First-principles data

Q: What does HSE06 give for Zr₄InSnN₂ (P-6m2)?
A: The electronic density of states near the Fermi level (within about 0.2 eV) is 0.359 states/eV per atom, the G_VRH is 82.45 GPa, the VRH Young's modulus is 208.8 GPa, the elastic stiffness constant C11 is 248.2 GPa, the elastic stiffness constant C12 is 88.19 GPa and the elastic stiffness constant C13 is 105.7 GPa.

Q: What does r2SCAN give for Pt2NiAl3 (R3m) (-0.5% biaxial strain in the (11-20) plane)?
A: The wavenumber of the lowest-lying optical phonon at the Brillouin zone centre (negative if imaginary) is 71.29 cm-1.

Task: estimate the HSE06 result for NaFeSe₃ (R-3).
Answer: volume per atom 23.7 Å³ per atom

Task: estimate the r2SCAN result for CsLiSnS2 (C2/m).
Answer: volume per atom 29.0 Å³ per atom

Q: What does LAK give for V₃S₄Se₂ (P3m1)?
A: The theoretical electronic band gap is 0.00 eV.

Q: What does r2SCAN give for TaPO (P2₁/c)?
A: The electronic density of states near the Fermi level (within about 0.4 eV) is 0.318 states/eV per atom.

Task: estimate the PET-MAD-S 1.6+D3(BJ) (machine-learned potential) result for radium oxide (P6₃/mmc).
Answer: volume per atom 22.3 Å³ per atom

Q: What does PET-OMat-S (machine-learned potential) give for HfMo₅Ga₂ (P-4m2)?
A: The G_VRH is 87.89 GPa, the VRH Young's modulus is 227.9 GPa, the elastic stiffness constant C11 is 352.9 GPa, the elastic stiffness constant C12 is 101.1 GPa, the elastic stiffness constant C13 is 114.8 GPa and the elastic stiffness constant C33 is 312.7 GPa.